## Rh(C2H4)2(acac) adsorbed on Rh(211) precovered with 7.3 CO per nm², 1.78 nm² cell, acac: acetylacetonate
RPBE//rev-vdW-DF2 results
remark: the same calculation in rev-vdW-DF2 missed its lab check on clean surfaces
adsorption energy, with more negative values meaning stronger binding: 1.14 eV

## adsorbed CH<sub>3</sub>F on Ir(100)
optB88-vdW//rev-vdW-DF2 results
remark: the same calculation in rev-vdW-DF2 missed its lab check
adsorption energy, with more negative values meaning stronger binding: -0.29 eV
E<sub>f</sub> [CH<sub>4</sub>(g)/HF(g)/H<sub>2</sub>(g) reference]: 0.79 eV

## Co(acac)2 adsorbed on Co/Si-terminated CoSi(100) precovered with 3.8 I per nm², 1.56 nm² cell, acac: acetylacetonate
optB88-vdW//rev-vdW-DF2 results
remark: the same calculation in rev-vdW-DF2 missed its lab check on clean surfaces; a pose with a barely broken bond is lower; an adsorbed state may be short-lived; the search may have missed a lower arrangement of the layer
adsorption energy, with more negative values meaning stronger binding: -2.30 eV
change in adsorption energy relative to the clean surface (positive = weaker binding): 0.73 eV

## SiH<sub>2</sub>Cl<sub>2</sub> adsorbate on RhSi(011) in the MnP structure type (axis setting b < a < c), Si-terminated and precovered with 17.7 F atoms per nm², 1.58 nm² cell
RPBE//rev-vdW-DF2 results
remark: the same calculation in rev-vdW-DF2 missed its lab check on clean surfaces; the surface itself rearranges; the layer rearranges into a lower form than its reference; an adsorbed state may be short-lived; the layer has a lower arrangement that the search missed; may include a further rebuilding of the surface
adsorption energy, with more negative values meaning stronger binding: 0.17 eV
change in adsorption energy relative to the clean surface (positive = weaker binding): -0.06 eV